Computed values

SevenNet-0 (machine-learned potential) run on Ga3In2P4Sb [Cm] finished: bulk modulus B = 56 GPa
SevenNet-l3i5 (machine-learned potential) run on TaW5 [Cmmm], ε_[001] = -1.2%, uniaxial finished: min. optical phonon freq. at Γ (imag. as negative) = 110.3 1/cm
DFT (PBEsol) run on Pb2SnS2Te [P-3m1], at 2 GPa finished: computed band gap Eg = 0.00 eV
DFT (r2SCAN) run on MgSn3S2Se2 [R-3m] finished: cell volume per atom = 24.3 Å3/atom